Q: What does DFT-PBEsol give for Sr3TiAl2O9 (P-3m1)?
A: The bulk modulus is 169 GPa.

Task: estimate the MACE-MPA-0 (machine-learned potential) result for Lu4CNO2 (I4/mmm).
Answer: bulk modulus 153 GPa

Q: What does MACE-MPA-0 (machine-learned potential) give for BaSr3Mg2Sb2As2 (Cm)?
A: The bulk modulus is 33 GPa.

Q: What does DFT-PBEsol give for V9TiRe2 (Cmmm)?
A: The bulk modulus is 221 GPa.

Task: estimate the DFT (LDA) result for cubic perovskite CsMgCl3.
Answer: bulk modulus 42 GPa

Q: What does DFT-HSE06 give for CdPt2In (Pmm2)?
A: The bulk modulus is 153 GPa.

Q: What does MACE-MPA-0 (machine-learned potential) give for Ti2NbC (C2/m)?
A: The bulk modulus is 162 GPa.

Task: estimate the PET-OMat-S (machine-learned potential) result for CoNiGeSi (Pmn21).
Answer: bulk modulus 161 GPa

Task: estimate the DFT-HSE06 result for Ba2CN2Cl2 (C2/m).
Answer: bulk modulus 37 GPa

Task: estimate the DFT-PBEsol result for Pb6S2Se3Te (P2/m).
Answer: bulk modulus 54 GPa

Q: What does DFT-PBEsol give for ScV2N2 (Immm)?
A: The bulk modulus is 206 GPa.

Task: estimate the DFT-PBEsol result for Ag2In2SeS3 (Pm).
Answer: bulk modulus 55 GPa

Q: What does HISS give for Sn2GeSi5 (Pmm2)?
A: The bulk modulus is 84 GPa.

Q: What does DFT-PBEsol give for LuScAl4S8 (C2/m)?
A: The bulk modulus is 81 GPa.